DFT results

TaSr2O3N(001) (Immm, No. 71) by band alignment in G0W0 (on r2SCAN's bands) => IP (G0W0) 3.55 eV, EA (G0W0, most stable surface) 1.39 eV
magnesium germanium diarsenide(110) (I-42d, No. 122), atoms: as cut by band alignment in G0W0 (on r2SCAN's bands) => IP (G0W0) 5.60 eV, electron affinity from one-shot GW 4.00 eV
ammonium beryllium borate fluoride(11-20) (R3, No. 146) by band alignment in G0W0 (on r2SCAN's bands) (remark: from the mean of two faces 0.5 eV apart; a learned potential puts a cut that couldn't be used 0.46 J/m² lower) => IP (G0W0) 10.99 eV, EA (G0W0, most stable surface) 0.95 eV
Pr3AsS5Cl2(010) (Cc, No. 9) by band alignment in G0W0 (on r2SCAN's bands) (remark: a learned potential puts a cut that couldn't be used 0.07 J/m² lower; 4f levels left out) => IP (G0W0) 6.74 eV, electron affinity from one-shot GW 3.13 eV, G0W0 valence band offset (hole barrier) from rutile TiO2 -1.44 eV, G_0W_0 min(CBO, VBO) vs. rutile TiO2 -1.44 eV, G0W0 electron injection barrier from rutile TiO2 at the most stable face 1.65 eV
GaErF6(100) (Fm-3m, No. 225) by band alignment in G0W0 (on r2SCAN's bands) (remark: about 1.3 eV less on a face of like energy; 4f levels left out) => IP (G0W0) 14.53 eV, EA (G0W0, most stable surface) 2.94 eV
InBiSe3(0001) (R3m, No. 160) by band alignment in G0W0 (on r2SCAN's bands) (remark: from the mean of two unlike faces) => IP (G0W0) 6.32 eV, EA (G0W0, most stable surface) 5.27 eV
Ta3ZrLaO11(10-10) (P6322, No. 182) by band alignment in G0W0 (on r2SCAN's bands) => IP (G0W0) 8.85 eV, EA (G0W0, most stable surface) 3.15 eV
BaSrPb2O6 (Pmc21), (100) surface by band alignment in G0W0 (on r2SCAN's bands) (remark: from the mean of two faces 2.2 eV apart; about 1.6 eV more on a face of like energy; a learned potential puts a cut that couldn't be used 0.10 J/m² lower) => IP (G0W0) 5.75 eV, EA (G0W0, most stable surface) 4.44 eV
Zn2SiTe4 (I-4), (001) surface by band alignment in G0W0 (on r2SCAN's bands) (remark: about 0.5 eV more on a face of like energy) => IP (G0W0) 5.79 eV, EA (G0W0, most stable surface) 3.86 eV
monoclinic digallium trisulfide(010) (Cc, No. 9) by band alignment in G0W0 (on r2SCAN's bands) => IP (G0W0) 7.20 eV, EA (G0W0, most stable surface) 3.81 eV
pyrochlore Y2Ti2O7 (Fd-3m), (110) surface, atoms: as cut by band alignment in G0W0 (on r2SCAN's bands) => IP (G0W0) 6.69 eV, electron affinity from one-shot GW 1.86 eV
BaSb2B2O7(0001) (R32, No. 155) by band alignment in G0W0 (on r2SCAN's bands) => IP (G0W0) 7.54 eV, electron affinity from one-shot GW 3.08 eV, G0W0 driving force for photocatalytic hydrogen evolution at pH 7 0.94 eV, depth of the G₀W₀ valence band maximum below the water oxidation level at pH 7 2.28 eV, G₀W₀ minimum band-edge margin for overall water splitting at neutral pH on the lowest-energy surface 0.94 eV